Simulation summary

CoAg$_{3}$Al$_{6}$ (P3m1) by r2SCAN meta-GGA → bulk modulus B$_{0}$ 111 GPa
Ba$_{2}$ZnBiSb (Cmc2$_{1}$) by r2SCAN+rVV10 → bulk modulus B$_{0}$ 32 GPa
SrPdAuGa2 (P4/nmm) by r2SCAN meta-GGA → bulk modulus B$_{0}$ 81 GPa
Sc$_{5}$Co$_{4}$Sn (P4/mmm) by r2SCAN meta-GGA → bulk modulus B$_{0}$ 92 GPa
ScZn11Ga (C2/m) by r2SCAN meta-GGA → bulk modulus B$_{0}$ 94 GPa
Ti$_{3}$O$_{3}$N$_{2}$ (Cmc2$_{1}$) by r2SCAN meta-GGA → bulk modulus B$_{0}$ 199 GPa
BaGa$_{2}$As$_{2}$ (P2$_{1}$/c) by r2SCAN+rVV10 → bulk modulus B$_{0}$ 45 GPa
V$_{3}$Zn$_{2}$C (P4$_{1}$32) by r2SCAN meta-GGA → bulk modulus B$_{0}$ 198 GPa
Sc$_{8}$CS$_{3}$ (R$\bar{3}$m) by r2SCAN meta-GGA → bulk modulus B$_{0}$ 72 GPa
InBr$_{2}$ (Pnna) by r2SCAN+rVV10 → bulk modulus B$_{0}$ 16 GPa
BiGe$_{4}$Te$_{5}$ (Immm) by r2SCAN+rVV10 → bulk modulus B$_{0}$ 51 GPa
Na$_{2}$BeSe$_{2}$ (Ibam) by r2SCAN meta-GGA → bulk modulus B$_{0}$ 34 GPa
C$_{4}$H$_{14}$CoN$_{2}$O$_{6}$P$_{2}$ (C2/c) by r2SCAN+rVV10 → bulk modulus B$_{0}$ 23 GPa
V$_{6}$WMn$_{2}$ (C2/m) by r2SCAN meta-GGA → bulk modulus B$_{0}$ 233 GPa
In$_{2}$Te$_{3}$ (C2/m) by r2SCAN+rVV10 → bulk modulus B$_{0}$ 20 GPa
La$_{6}$PTe$_{3}$S$_{2}$ (C2/m) by r2SCAN+rVV10 → bulk modulus B$_{0}$ 70 GPa
Pt$_{3}$Cu$_{3}$In$_{2}$ (Pmmm) by r2SCAN meta-GGA → bulk modulus B$_{0}$ 173 GPa
Cs$_{2}$LiLa(BO$_{3}$)$_{2}$ (Pbcm) by r2SCAN meta-GGA → bulk modulus B$_{0}$ 55 GPa
KMgSb (P4/nmm) by r2SCAN+rVV10 → bulk modulus B$_{0}$ 27 GPa
Rb$_{2}$Nb$_{3}$Cl$_{9}$ (C2/m) by r2SCAN+rVV10 → bulk modulus B$_{0}$ 16 GPa
CoTeSe (P213) by r2SCAN meta-GGA → bulk modulus B$_{0}$ 75 GPa
ordered Zr$_{0.5}$Ti$_{0.5}$GeSb (P4mm) by r2SCAN meta-GGA → bulk modulus B$_{0}$ 106 GPa
CoRhGaAl (F$\bar{4}$3m) by r2SCAN meta-GGA → bulk modulus B$_{0}$ 188 GPa
ZrCoGe2 (P4/nmm) by r2SCAN meta-GGA → bulk modulus B$_{0}$ 118 GPa